Calculated properties

NH2/NH-terminated β-Si3N4(0001) (6.0 NH2 nm⁻², 6.0 NH nm⁻²), reaction N-SiH2I* + NH3 → N-SiH2(NH2)* + HI (co-reactant's ligand exchange; following N-H* + SiH2I2 → N-SiH2I* + HI; the grafted Si is bonded to one NH of the surface), surface cell area 1.50 nm²
functional: transition-state theory on ωB97M-V//r²SCAN+rVV10
remark: r2SCAN+rVV10 missed its lab check on barriers; the products lie above the transition state
log10[k(300 °C)/s⁻¹], starting from the adsorbed state: 7.5
log10[k(400 °C)/s⁻¹], starting from the adsorbed state: 8.0

amorphous In-Ga-Zn-O (In:Ga:Zn = 2:2:1), In atom (neighbours O at 2.10, 2.14, 2.15, 2.20, 2.20 and 2.62 Å; nearest metal Zn at 3.20 Å; 4.19 Å from the defect) at interstitial H (charge 0; as H on metal; nearest metals In at 2.3 Å, Ga at 2.3 Å, In at 2.4 Å, Ga at 2.4 Å and Ga at 2.9 Å)
functional: HSE06 on r²SCAN geometries
remark: a learned potential made the glass; this method's Ga and In couplings were 30 to 70% too small in two measured radicals; the isotropic part lacks core polarization; this form is never the stable one in HSE06
isotropic ¹¹⁵In HFCC: 59.9 MHz
principal ¹¹⁵In hyperfine coupling constant of least magnitude: 54.0 MHz
¹¹⁵In A-tensor principal value (middle by absolute value): 54.6 MHz
largest-magnitude principal value of the ¹¹⁵In hyperfine tensor: 71.1 MHz

reaction Ru(acac)3* → Ru(CH3C(O)CC(CH3)O)(acac)2* + H* on Ru/Si-terminated CsCl-type RuSi(110), acac: acetylacetonate
functional: RPBE//rev-vdW-DF2
remark: this method puts whole depositions too far uphill
energy change of the surface reaction, each species adsorbed on its own: -0.96 eV

reaction Al(CH3CH(CH2)CH3)2(CH3O)* → Al(CH3CH(CH2)CH3)2* + CH3O* on Al-terminated Al3Ta(110)
functional: harmonic transition-state theory on r²SCAN+rVV10//rev-vdW-DF2
remark: the same calculation in rev-vdW-DF2 missed its lab check on barriers; a bond is so stretched that an adsorbate may be little more than its pieces
decadic logarithm of the forward rate coefficient in s⁻¹ at 200 °C: 3.1
decadic logarithm of the forward rate coefficient in s⁻¹ at 300 °C: 4.8
decadic logarithm of the forward rate coefficient in s⁻¹ at 400 °C: 5.9

gaseous TiCl(OMe), name: chloro(methoxo)titanium
functional: B2GP-PLYP-D3(BJ)//ωB97X-D3(BJ)
remark: not checked against measurements
vertical ionization energy: 7.36 eV
adiabatic ionization energy (AIE): 7.12 eV

low-density non-crystalline InGaZnO4 (mass density 5.24 g/cm³), Zn atom (with a share of the trapped electrons; neighbours O at 1.92 and 1.95 Å; nearest metal In at 2.53 Å; 2.09 Å from the defect) at an O vacancy (charge 0; the missing O was bonded to 2 In and 1 Zn; nearest metals In at 1.8 Å, Zn at 2.1 Å, In at 2.5 Å, Ga at 3.1 Å and Ga at 3.6 Å)
functional: DFT (r2SCAN)
remark: not checked against measurements; a learned potential made the glass; with the core hole its sign may differ
initial-state zinc 1s core-electron binding energy minus its mean value in the film without defects: 1.33 eV
initial-state zinc 1s core-electron binding energy minus that of the same atom without the defect: 0.75 eV

RuAl(110) (clean surface), intact adsorbed AlMe2(OiPr), areal coverage of 1.00 per square nanometer
functional: r²SCAN on r²SCAN+rVV10 geometries
remark: at best metastable, as a reacted form is lower
adsorbate-modified work function: 3.91 eV

reaction ZrCl3I(g) + e⁻ → ZrCl2I⁻(g) + Cl(g)
functional: CCSD(T)//ωB97X-D3(BJ)
remark: not checked against measurements; a ground state's spin is unsure
reaction threshold energy from thermochemistry at 0 K: 3.36 eV

gaseous dimethoxydimethylsilane (SiMe2(OMe)2), C atom (bonded to 3 H and Si; one of 2 alike), molecule in vacuo
functional: PBEsol ΔSCF on r²SCAN+rVV10 geometries
carbon 1s ionisation energy referred to the vacuum level and calibrated against one measured line: 289.98 eV
C 1s CLS relative to C coordinated to 4 H in an isolated CH4 molecule: -0.86 eV

Hf0.5Zr0.5O2:La (6.25 cat%) in the monoclinic P21/c phase with compensating V_O on 1.56% of sites, in-plane lattice fixed to the polar phase's (111) plane at 0% biaxial strain, most stable orientation of this phase, one Hf15Zr15La2O63 special quasirandom structure
functional: r²SCAN+rVV10
remark: the monoclinic phase is strongly distorted
effective coordination number of lanthanum: 6.1
average first-shell bond length of La: 2.366 Å
effective coordination number of hafnium: 6.6
average first-shell bond length of Hf: 2.115 Å
effective coordination number of zirconium: 6.5
average first-shell bond length of Zr: 2.127 Å

MnP-type nickel monosilicide, germanium-on-nickel substitution
functional: RPBE
remark: not checked against measurements
algebraically smallest eigenvalue of Pij, the elastic dipole tensor (positive if the crystal expands): 7.3 eV
middle principal value of the elastic dipole tensor Pij (positive = expands the crystal): 9.9 eV
largest eigenvalue of the defect force-dipole tensor (positive when the defect expands the lattice): 13.8 eV

the gas-phase dissociative electron attachment e⁻ + BH(NEt2) → BH + NEt2⁻
functional: PBE0-D3(BJ)//ωB97X-D3(BJ)
remark: not checked against measurements
reaction threshold energy from thermochemistry at 0 K: 4.26 eV

Rh2Si (Pnma), (101) slab, outer planes as cut: Rh/Rh/Si/Rh at depths of 0.0/0.2/0.5/0.8 Å, axes: 5.5 × 3.9 × 7.4 Å
functional: rev-vdW-DF2
remark: not checked against measurements
WF: 4.97 eV

gallium nitride (GaN) (F-43m), Li interstitial at the (111) ISF, in the q = +1 charge state
functional: HSE06 on r²SCAN geometries
remark: not checked against measurements
minimum segregation energy over sites in the planar fault, for the side of the polar fault on which the defect has the lower energy, negative if bound to the fault: 0.371 eV
dopant segregation energy at the most favorable site near the fault, taken from the side of the polar fault with the lower dopant energy, negative values meaning segregation is favored: -0.009 eV

cerium-doped HfO2 in the polar Pca2_1 phase, Ce on 6.25% of cation sites, in-plane lattice fixed to the polar phase's (001) plane at +2% biaxial strain, most stable orientation of this phase, one Hf30Ce2O64 special quasirandom structure
functional: DFT (PBEsol)
remark: not checked against measurements
ΔE relative to the polar Pca2_1 film: -11.8 meV per formula unit

aqueous reaction of HCl with Si(OH)3–NHSiH3 (a molecular model of silicon nitride) to cleave the Si–N linkage, 3 extra explicit H2O, [preassociated etchant] = 1 M, associative mechanism
functional: LC-ωPBE-D3(BJ)/SMD//B3LYP-D4
remark: this method missed its lab check; the change with temperature is unreliable; ωB97M-V's Si-N barriers are far below those from measured etch rates
log10 of the reaction rate per bond in 1/s from the Eyring equation at 80 °C with the preassociated etchant complex at 1 M: 4.9

Al(C2H5)2* dissociation into Al(C2H5)* and C2H5* on the Al/Ni-terminated NiAl(110) surface
functional: rev-vdW-DF2
remark: this method missed its lab check; the saddle has no imaginary mode on a rigid slab
reaction barrier measured from the adsorbed reactant: 0.43 eV

monoclinic gallium oxide, selenium-on-oxygen substitution, charge 0, on the O site with 3 Ga at 1.84 to 1.94 Å, atom: Ga with 3 O at 1.82 to 1.85 Å and 1 Se at 2.27 Å, 2.3 Å from the defect
functional: r²SCAN ΔSCF
remark: such values missed their lab check, which had only other elements
Ga 2p core-level shift relative to the same site in the perfect crystal: 0.08 eV
Ga 2p core-level shift with respect to the site-averaged pristine bulk value: 0.12 eV
initial-state contribution to the Ga 2p core-level shift relative to the same site in the perfect crystal: 0.41 eV
final-state contribution to the Ga 2p core-level shift relative to the same site in the perfect crystal: -0.33 eV

clean Ru(0001), dichlorobis(cyclopentadienyl)hafnium adsorbed on a full inhibitor layer of bis(dimethylamino)dimethylsilane (bound by SiMe2(NMe2)2 → SiC6H17N2* + ½ H2; 1.9 per nm²), less one molecule per cell,, at a gas pressure of 10 Pa, in a 1.57 nm² simulation cell
functional: transition-state theory on rev-vdW-DF2//r²SCAN+rVV10
remark: not checked against measurements; with estimated vibrations
log10 θeq of the intact molecule at 250 °C, neglecting reactions: -4.6

gas-phase reaction V(OMe)4 → VH(OMe)3 + HCHO
functional: PBE0-D3(BJ)
size of the imaginary frequency along the reaction coordinate at the transition state: 97 1/cm
C-H distance of the breaking bond at the TS: 2.101 Å
V-O distance of the breaking bond at the TS: 2.595 Å
length of the incipient V-H bond at the first-order saddle point: 1.661 Å

gas-phase dissociative ionization e⁻ + GeF(dmamp) → GeF⁺ + dmamp + 2 e⁻, dmamp: 1-dimethylamino-2-methyl-2-propoxo
functional: r²SCAN-D4//ωB97X-D3(BJ)
remark: not checked against measurements
reaction threshold energy from thermochemistry at 0 K: 12.08 eV

reaction HI* + Br* → HBr* + I* on Mo(110) precovered with 6.2 I per nm², 1.12 nm² surface supercell
functional: optB88-vdW//rev-vdW-DF2
remark: the same calculation in rev-vdW-DF2 missed its lab check on clean surfaces' barriers; only an estimate, as no saddle converged
activation energy relative to the separately adsorbed reactants: 1.65 eV
reverse activation barrier from the separately adsorbed products: 1.69 eV
ETS(covered) − ETS(clean), both relative to the gas phase: 2.66 eV

amorphous In-Ga-Zn-O (In:Ga:Zn = 2:1:3), O atom (bonded to 1 In and 3 Zn; 3.51 Å from the defect) at an O vacancy (charge +2; the missing O was bonded to 2 In, 1 Ga and 1 Zn; nearest metals In at 2.2 Å, Ga at 2.3 Å, In at 2.3 Å, Zn at 2.9 Å and Zn at 3.4 Å)
functional: DFT (r2SCAN)
remark: such values missed their lab check; a learned potential made the glass; includes a lasting rearrangement of the glass
oxygen-17 quadrupolar coupling C_Q: -1.79 MHz
EFG asymmetry parameter η: 0.35

amorphous In-Ga-Zn-O (In:Ga:Zn = 5:1:3), O atom (of a hydroxyl; neighbours In at 2.21 Å (which has 6 O), In at 2.25 Å (5 O), In at 2.37 Å (6 O); H at 1.000 Å; 1.0 Å from the defect) at interstitial H (charge +1; as a hydroxyl; nearest metals Zn at 2.3 Å, In at 2.6 Å, In at 2.7 Å, In at 2.8 Å and In at 2.9 Å), spectral broadening 1 eV, measured ZnO peak used as the energy calibration standard
functional: LAK with a full core hole on r²SCAN geometries
remark: not checked against measurements; a learned potential made the glass
peak absorption cross section at the oxygen K edge (1st peak out of 3): 0.78 Mb
X-ray absorption cross-section σ at the 2nd of 3 O K-edge peaks: 0.76 Mb
O K-edge XAS peak height (absolute cross section, 3rd of 3 peaks): 1.03 Mb

an isolated pair of neutral C and F atoms, lowest electronic state found
functional: scalar-relativistic r²SCAN
HOMO energy at 0.6 Å: -2.36 eV
HOMO energy at 0.7 Å: -1.69 eV
HOMO energy at 0.8 Å: -1.64 eV
HOMO energy at 0.9 Å: -2.12 eV
HOMO energy at 1 Å: -2.96 eV
HOMO energy at 1.1 Å: -3.82 eV

carbon segregated at the Mo(110)∥Si-terminated 3C-SiC(111) coincidence interface, solute coverage 1 atom per 0.84 nm², 6:5 coincidence cell, 19.5° rotation, SiC strained 2.3% and 0.2%
functional: DFT (PBEsol)
remark: the same calculation in r2SCAN missed its lab check; an idealized interface, with no sites tried inside the SiC; includes a transfer of charge that parted faces wouldn't have
Δ(2γ_int) per solute atom in the Rice-Wang model, solute on the SiC fracture surface (negative = embrittling): 0.49 eV

CH3N(CH2)CHCHN(CH2)CH3* → CH3N(CH2)CHCHN(CH2)CH2* + H* step on the Ni-terminated δ-Ni2Si(100) slab (axes b < a < c)
functional: RPBE//rev-vdW-DF2
remark: not checked against measurements
energy change of the surface reaction, each species adsorbed on its own: 0.72 eV

aqueous-phase reaction of HCl with GeH2(GeH3)–OH (germanium cluster model) that breaks the Ge–O bond, 3 extra explicit H2O, [preassociated etchant] = 1 M, associative mechanism
functional: PBE0-D3(BJ)/SMD//B3LYP-D4
remark: this method missed its lab check; no saddle was found, so a constrained structure stands in for it; in ωB97M-V/SMD it lies below a neighboring minimum, so is no barrier from that side
free energy of the second transition state (Ge–O bond breaking) relative to the isolated reactants at 25 °C: -2.4 kJ/mol

CO adsorbed on bare wurtzite ZnO(10-10), coverage 0.75 per nm², intact
functional: r²SCAN+rVV10
E_ads (negative for stable adsorption): -0.67 eV

Si2N2O on (001) silicon, Si dangling bond (backed by three Si, a centre of the Pb family) near the interface, 0.8 Å into the Si from interface 1, total charge 0, reaction: Si-H → H in one of that atom's back bonds
functional: hybrid DFT (HSE06)
remark: one path at one site in one model; the products have a lower arrangement; this method missed its lab check
reverse activation energy: 0.05 eV
energy of the final state relative to the initial state: 1.70 eV

hcp calcium (P63/mmc)
functional: DFT (r2SCAN)
remark: not checked against measurements
λ: 0.143
λtr along the a axis: 0.123
transport EPC constant λtr (c axis): 0.131
logarithmic mean phonon energy, ω_log: 10.5 meV

gas-phase ion-pair formation e⁻ + SiMe3(OPh) → SiMe2(OPh)⁺ + CH3⁻ + e⁻
functional: r²SCAN-D4//ωB97X-D3(BJ)
remark: not checked against measurements
reaction threshold energy from thermochemistry at 0 K: 9.94 eV